Computed values

ordered In0.4Al0.6As in Imm2, orthorhombic, gap: own, wavelength: 1550, thickness: 500
functional: r²SCAN with independent particles and r²SCANh's gap, at 1550 nm
refractive index at 1550 nm, if that lies below the direct gap: 3.01
birefringence at 1550 nm, if that lies below the direct gap: 0.020